Computed values

Q: What does PET-OMat-S (machine-learned potential) give for ZrPt$_2$NiSi$_4$ (Pm, no. 6)?
A: The G$_{VRH}$ is 32.32 GPa, the aggregate Young's modulus Y (VRH) is 90.12 GPa, the Poisson's ratio (Voigt–Reuss–Hill average) is 0.394, the longitudinal sound speed in the polycrystalline material is 4.620 km/s, the polycrystalline shear wave velocity is 1.929 km/s and the Debye temperature Θ$_D$ from the average sound velocity is 260.1 K.

Q: What does DFT-PBE give for D023 hafnium trialuminide?
A: The density of states within about 0.2 eV of the Fermi energy is 0.287 states/eV per atom.